Computed values

When the gas-phase dissociation nBuNH2 → nPr + CH2NH2 (parent molecule: butylamine) is calculated with r2SCAN-D4//ωB97X-D3(BJ) (remark: not checked against measurements), the bond dissociation energy at 0 K is 3.05 eV.
We ran PBE0-D3(BJ)//ωB97X-D3(BJ) on bond breaking in a free ReS molecule to give neutral Re and S atoms (remark: not checked against measurements; a ground state's spin is unsure) and found that its bond dissociation energy at 0 K is 4.11 eV.
When the dissociation of SiClBrI2 into SiClI2 and Br in the gas phase is calculated with ωB97M-V//ωB97X-D3(BJ) (remark: not checked against measurements), the bond dissociation energy at 0 K is 3.67 eV.
When the gas-phase dissociation GaEt → Ga + C2H5 is calculated with B2GP-PLYP-D3(BJ)//ωB97X-D3(BJ) (remark: not checked against measurements), the bond dissociation energy at 0 K is 2.40 eV.
We ran B2GP-PLYP-D3(BJ)//ωB97X-D3(BJ) on the dissociation of SiClBrI2 into SiBrI2 and Cl in the gas phase (remark: not checked against measurements) and found that its bond dissociation energy at 0 K is 4.27 eV.
When the gas-phase dissociation AsMe2(NHMe) → AsMe(NHMe) + CH3 is calculated with PBE0-D3(BJ)//ωB97X-D3(BJ) (remark: not checked against measurements), the bond dissociation energy at 0 K is 2.53 eV.
When the dissociation of SnBr2I into SnBrI and Br in the gas phase is calculated with r2SCAN-D4//ωB97X-D3(BJ) (remark: not checked against measurements), the bond dissociation energy at 0 K is 1.72 eV.
We ran ωB97M-V//ωB97X-D3(BJ) on the loss of H2O from BH2(OH2) to give BH2 in the gas phase (remark: not checked against measurements; the neutral has a lower form) and found that its bond dissociation energy at 0 K is 0.58 eV.
We ran B2GP-PLYP-D3(BJ)//ωB97X-D3(BJ) on the dissociation of NH2I into NHI and H in the gas phase (remark: not checked against measurements) and found that its bond dissociation energy at 0 K is 3.98 eV.
When the gas-phase dissociation Mo(NtBu)F2 → Mo(NtBu)F + F is calculated with ωB97M-V//ωB97X-D3(BJ) (remark: not checked against measurements), the bond dissociation energy at 0 K is 5.37 eV.
We ran PBE0-D3(BJ)//ωB97X-D3(BJ) on the gas-phase dissociation InF3(thf) → InF3 + THF (thf: tetrahydrofuran) (remark: not checked against measurements) and found that its bond dissociation energy at 0 K is 1.28 eV.
We ran CCSD(T)//ωB97X-D3(BJ) on the gas-phase dissociation nBu → CH3CH2CH2CH + H (parent molecule: butyl radical) (remark: not checked against measurements; a ground state's spin is unsure) and found that its bond dissociation energy at 0 K is 4.58 eV.